First-principles data

Crystal  Space group  System  Method  Remark  Result
sublimation 1/2 In2(NHtBu)2(NMe2)4(s) → InC8H22N3(g)  -  molecular crystal, sp. gr. P21/c, Z(primitive) = 2, assumed isotypic with the Al analogue  r2SCAN-D4//rev-vdW-DF2  the same calculation in rev-vdW-DF2 missed its lab check on differences between like compounds; the real compound may be bridged, and far less volatile  magnitude of the static lattice energy (vibrations neglected) 176.9 kJ mol⁻¹; enthalpy of sublimation at 298 K, estimated as the static sublimation energy minus 2RT 171.9 kJ mol⁻¹
β-Si3N4  P63/m  interstitial Rh, charge 0, spin 1/2, about C1 symmetry, nucleus: Si with 4 N at 1.73 to 1.75 Å, 3.18 Å from the atom with the most spin  DD-PBE0 on HSE06 geometries  the isotropic part lacks core polarization  isotropic hyperfine interaction with the ²⁹Si nucleus 2.00 MHz; anisotropic ²⁹Si hyperfine constant b (A∥ = a + 2b) -0.42 MHz
beta-CSi  -  pair made of a carbon antisite on the silicon site and a carbon antisite on the silicon site, most stable configuration of each charge state  HSE  the pair may not be bound; not checked against measurements  (1+/0) charge transition level above the VBM 0.21 eV; ∂(ε(+1/0) − E_VBM)/∂P -25 meV/GPa; pressure dependence of the (+1/0) level depth below EC, d(EC − ET)/dP 22 meV/GPa
quartz (O2Si)  No. 154  pair made of oxygen-site carbon and potassium at an interstitial site, charge +1, spin 1, about C1 symmetry, nucleus: K with 6 O at 2.43 to 2.85 Å and 1 C at 2.75 Å, part of the defect, 2.75 Å from the atom with the most spin  HSE  -  CQ(³⁹K) -5.47 MHz; electric field gradient asymmetry parameter 0.25; Voronoi atomic spin population ρ 0.035 electrons; integrated s spin density inside the atomic PAW sphere 0.002 electrons; PAW-sphere p spin population of the atom 0.007 electrons; d-orbital spin population in the atom's PAW sphere 0.005 electrons
free-standing (110) slab of tetragonal (P42/nmc) ZrO2 with 6 cation layers  -  indices referred to a 3.6 × 3.6 × 5.2 Å cell, 1 × (2 N substituting for 3 O) per 26 Å² surface cell on each side  one-shot HSE06 on r2SCAN+rVV10 orbitals and geometries  not checked against measurements; the bare film is only metastable; it may have no barrier to the lower form; only metastable  ΔE_rxn for the bare film reacting with NH3 to release H2O, per 3 O exchanged for 2 N (negative = exothermic) 4.382 eV; ionisation potential shift relative to the clean slab (measured from the bulk valence band maximum, averaged over the two faces) 0.18 eV
Na and Y co-doped wurtzite ZnO (16.7% and 16.7% of cation sites, respectively)  -  zero stress, one Zn32Na8Y8O48 special quasirandom structure (SQS)  r2SCAN+rVV10  -  cell volume normalised by the number of cation sites 25.58 Å3; axial ratio 1.518; u_avg (wurtzite internal parameter) 0.4009
splitting of the silicon–chlorine bond of Si(SiH3)3–Cl (a cluster mimicking silicon etched with a halogen) by HF2⁻ in water  -  no additional explicit H2O molecules, 1 mol/L etchant, associative route  r2SCAN-D4/SMD//B3LYP-D4  this method missed its lab check; the change with temperature is unreliable; rough, as its top isn't a saddle; with so few waters the barrier may be far off  log10 of the per-bond transition state theory rate in s⁻¹ at 80 °C in 1 M etchant 8.4
3C-SiC (F-43m) with Tl on 1.56% of the C sites (7.6×10²⁰ cm⁻³)  -  periodic array of neutral dopants, at the undoped r2SCAN lattice, no spin-orbit coupling  LAK on r2SCAN geometries  not checked against measurements  calculated mean energy of the majority-spin Tl p level in the gap above the valence band edge 1.53 eV; calculated onset of the majority-spin Tl p-derived gap state above the VBM 1.18 eV; calculated top of the majority-spin-channel Tl p defect band in the gap, referenced to the VBM 1.82 eV; occupancy of the majority-spin Tl p level in the band gap 100 %; percentage of the majority-spin Tl p in-gap level residing on the Tl atom 31 %
Al(N(CH3)2)F* → Al(N(CH3)2)* + F* on the Al-terminated D0_23-ZrAl3(110) surface  -  -  rev-vdW-DF2  this method missed its lab check  reaction barrier measured from the adsorbed reactant 0.71 eV
amorphous mixed oxide of indium, gallium and zinc in the atomic proportions 3:1:1  -  In atom (bonded to 6 O; 3.98 Å from the defect) at an O vacancy holding two H (charge +2; as one H on metal and a hydroxyl; the missing O was bonded to 2 In and 1 Ga; nearest metals Ga at 1.7 Å, In at 2.3 Å, In at 2.9 Å, In at 3.3 Å and Zn at 3.4 Å)  LAK on r2SCAN geometries  such values missed their lab check, which had only other elements; a learned potential made the glass; includes a lasting rearrangement of the glass  nuclear quadrupole interaction constant C_Q(¹¹⁵In) 175 MHz
h-La2O3(0001), bare  -  etch step CH2F2(g) → CH2F (on 1 La and 1 O) + F (on 3 La), with the surface's La-O formed (CH2F2 breaking its C-F bond), lateral cell size: 1.20 nm²  transition-state theory on HSE06-D3(BJ)//r2SCAN+rVV10  not checked against measurements; a lower path may exist  base-10 logarithm of the reaction rate in s⁻¹ per unoccupied site, starting from the gaseous reactant at 1 Torr and 25 °C -30.4; base-10 logarithm of the reaction rate in s⁻¹ per unoccupied site, starting from the gaseous reactant at 1 Torr and 250 °C -16.4; base-10 logarithm of the reaction rate in s⁻¹ per unoccupied site, starting from the gaseous reactant at 1 Torr and 600 °C -8.7; log base 10 of the per-second reaction rate constant of the adsorbed species at 25 °C -24.9; log base 10 of the per-second reaction rate constant of the adsorbed species at 250 °C -8.7; log base 10 of the per-second reaction rate constant of the adsorbed species at 600 °C 0.0
slab model of the orthorhombic Pca21 Hf0.5Zr0.5O2 (101) surface (free-standing, 8 cation layers)  -  peroxide-forming O adatoms at a coverage of 1 per 37 Å² on each side, polar axis along [001], Hf and Zr on alternating planes  HSE06 on r2SCAN+rVV10 geometries  not checked against measurements; includes the effect of the field from its faces' net charge; the bare film is only metastable; it may have no barrier to the lower form; only metastable  ΔE per O added as peroxide (from bare film + O2, ΔE < 0 favourable) -0.185 eV